DFT results

Task: estimate the PBE+U result for Ag1 F12 Mn3 Rb2 in R-3m, no. 166.
Answer: energy of formation -2.73 eV/atom

Q: What does PBE give for Ge1 O4 Zr1 in P4/mmm, no. 123?
A: The energy of formation is -2.04 eV/atom.

Task: estimate the PBE result for ordered W0.5Mo0.5 in R-3m, no. 166.
Answer: energy of formation 0.39 eV/atom

Task: estimate the r2SCAN result for Al1 As2 Ga2 Sb1 in I-4m2, no. 119.
Answer: energy of formation -0.41 eV/atom

Task: estimate the r2SCAN+rVV10 result for AlSbTe3 in R3m (remark: doubtful: it includes the strain energy of another functional's geometry).
Answer: energy of formation -0.27 eV/atom

Q: What does PBEsol give for Cd5 Se6 Zn1 in P-3m1, no. 164?
A: The energy of formation is -0.45 eV/atom.

Task: estimate the SevenNet-l3i5 (machine-learned potential) result for B1 Ni6 Si2 in P-62m, no. 189.
Answer: energy of formation -0.50 eV/atom

Q: What does PBEsol+D3 give for Al2 Ga2 N3 Sb1 in Pm, no. 6 (remark: doubtful: it includes the strain energy of another functional's geometry)?
A: The energy of formation is -0.35 eV/atom.

Task: estimate the PBE result for Bi1 Mn2 O6 Ti1 in R3, no. 146.
Answer: energy of formation -1.85 eV/atom

Q: What does MACE-MPA-0+D3(BJ) (machine-learned potential) give for Cs1 Li1 Nb1 O6 Ta1 in R3m, no. 160?
A: The energy of formation is -2.58 eV/atom.

Q: What does PET-OMat-S (machine-learned potential) give for C1 Ge2 Nb1 Pb2 in P3m1, no. 156?
A: The energy of formation is 0.67 eV/atom.

Q: What does PBEsol give for C2 Si1 W1 in P3m1, no. 156 (25% unlike-species pairs, P3m1 ordering)?
A: The energy of formation is 0.21 eV/atom.